SrNiO2 (space group Cmcm, orthorhombic); r2SCAN; average DOS within approximately ±0.2 eV of the Fermi level: 0.349 states/eV per atom; spin polarization near E_F: -98.75 %; highest spin magnetic moment among all atomic sites: 1.522 Bohr magnetons
RuN4 (space group P-1, triclinic); PBEsol; average DOS within approximately ±0.2 eV of the Fermi level: 0.334 states/eV per atom
Ta5Rh (space group Cmmm, orthorhombic); r2SCAN; average DOS within approximately ±0.2 eV of the Fermi level: 0.691 states/eV per atom
Au4Si (space group I4/m); r²SCAN+SOC; average DOS within approximately ±0.2 eV of the Fermi level: 0.272 states/eV per atom
MoWIr4In2 (space group P4/mmm); r2SCAN; average DOS within approximately ±0.2 eV of the Fermi level: 0.468 states/eV per atom
Co3Ni (space group P-6m2, hexagonal), biaxially strained by +0.5% in the (0001) plane; WC; average DOS within approximately ±0.2 eV of the Fermi level: 0.980 states/eV per atom; mean magnitude of the group velocity on the Fermi surface: 2.991 10⁵ m/s; spin polarization near E_F: -68.31 %; highest spin magnetic moment among all atomic sites: 1.686 Bohr magnetons
HfInSe2 (space group R-3m, rhombohedral); LDA; average DOS within approximately ±0.2 eV of the Fermi level: 0.468 states/eV per atom; mean magnitude of the group velocity on the Fermi surface: 5.771 10⁵ m/s
ScNi3Si2 (space group P6/mmm, hexagonal), in the YNi3Si2 lattice; r2SCAN; average DOS within approximately ±0.2 eV of the Fermi level: 0.680 states/eV per atom; highest spin magnetic moment among all atomic sites: 0.001 Bohr magnetons
Li2CdIn (space group F-43m, cubic); PBEsol; average DOS within approximately ±0.2 eV of the Fermi level: 0.251 states/eV per atom; mean magnitude of the group velocity on the Fermi surface: 11.05 10⁵ m/s
Hf2ZrO (space group Cc), +1% biaxial strain in the (001) plane; PBEsol; average DOS within approximately ±0.2 eV of the Fermi level: 0.359 states/eV per atom; strain energy: 2.938 meV per atom; average in-plane normal stress (+ tensile, − compressive): 2.728 GPa
Ti3MoSi4 (space group Pm); LDA; average DOS within approximately ±0.2 eV of the Fermi level: 0.605 states/eV per atom
HfCrIr6 (space group P4/mmm, tetragonal); mTASK; average DOS within approximately ±0.2 eV of the Fermi level: 0.542 states/eV per atom; highest spin magnetic moment among all atomic sites: 0.024 Bohr magnetons